crystal  case  theory  remark  lg(k_des/s⁻¹) for gaseous product desorption, T = 250 °C  decadic logarithm of the reaction probability per incident molecule at 250 °C
methylated a-SiO2 slab modeling SiOCH, bearing 2.8 Si-CH3 groups and 1.4 OH groups per nm²  reaction CH3O3S* + H2 → MeSO3H + H* at a full inhibitor layer of methanesulfonic acid (bound by MeSO3H + OH* → CH3SO3* + H2O; 0.7 per nm²), 1.45 nm² surface unit cell, gas-phase pressure of 10 Pa  transition-state theory on r2SCAN+rVV10  this method missed its lab check on layers' densities and losses; one patch of a glass that a learned potential made; the slab may have a lower form  12.2  -20.8